Simulation summary

| Formula | Space group | Case | Method | Electron affinity [eV] |
|---|---|---|---|---|
| K2PtH4 | P42/mnm | (100) surface, 11.1 Å film | r2SCAN | 1.49 |
| Zn6Se5Te(10-10) surface | P31m | 6.0 Å film | r2SCAN | 3.27 |
| Sr2GeO4(110) surface | P21/m | 7.9 Å film | PBEsol | 1.44 |
| Ge2Si2C(010) surface | Cm | 3.6 Å film | PBEsol | 4.21 |